First-principles data

Formula & Space group & System & Theory & Remark & Formation energy [eV per atom] \\
\hline
CoPd4Mg5 & P4/mmm, tetragonal & - & PBEsol & - & -0.50 \\
InK2H5 & P4/mmm, tetragonal & - & PBEsol & - & -0.07 \\
Bi2SSeTe & Pm, monoclinic & - & r²SCAN+rVV10 & doubtful: it includes the strain energy of another functional's geometry & -0.40 \\
B2Al5As4P3 & R3m, rhombohedral & - & r2SCAN & - & -0.35 \\
Nb2HfBaO8 & P-3m1, trigonal & - & PBEsol & - & -3.03 \\
Ba2SO & Cc, monoclinic & - & LDA & doubtful: it includes the strain energy of another functional's geometry & -2.51 \\
Sn5Ge10Si & P3m1 & - & PBEsol & - & 0.08 \\
CuAu-ordered GaCuS2 & P-4m2, tetragonal & - & LDA & - & -0.69 \\
Ag2LaYS4 & I-4m2 & - & r2SCAN & - & -1.55 \\
InFeRh4Al2 & P4/mmm & - & MACE-MPA-0 (machine-learned potential) & not the ground state & -0.63 \\
SnAg2MgSe4 & I-42m, tetragonal & - & PBEsol & - & -0.44 \\
InCuBr4 & C2/m, monoclinic & - & rev-vdW-DF2 & - & -0.82 \\
PtSnSSe3 & Pm, monoclinic & - & optB88-vdW & doubtful: it includes the strain energy of another functional's geometry & -0.40 \\
Mo2NbSnS8 & P-6m2, hexagonal & - & HSE06+D3(BJ) & - & -0.83 \\
Ru5IrTaTi & Pmm2, orthorhombic & - & SCAN & doubtful: it includes the strain energy of another functional's geometry & -0.32 \\
NbWHfC3 & P3m1, trigonal & - & PBEsol & - & -0.54 \\
V5W3Pd4 & I4mm & I4mm order with 50% unlike pairs & r2SCAN & - & -0.04 \\
C3H6MoN2O6 & P21/m, monoclinic & - & r2SCAN & doubtful: it includes the strain energy of another functional's geometry & -0.57 \\
Zn2Au3Cu3Ba8 & Fmm2, orthorhombic & Fmm2 order with 25% unlike pairs & PET-OMat-S (machine-learned potential) & - & -0.33 \\
Al4Ga2As3Sb3 & P3m1, trigonal & - & vdW-DF-C09 & doubtful: it includes the strain energy of another functional's geometry & -0.23 \\
Cu4YMg & F-43m, cubic & - & PBEsol & - & -0.24 \\
CsCl-type RuTa & - & - & PBEsol & - & -0.25 \\
SnCa4GeS6 & C2/m, monoclinic & - & SCAN+rVV10 & doubtful: it includes the strain energy of another functional's geometry & -1.76 \\
ZrGeO4 & R-3m, rhombohedral & - & MACE-MPA-0 (machine-learned potential) & - & -2.31 \\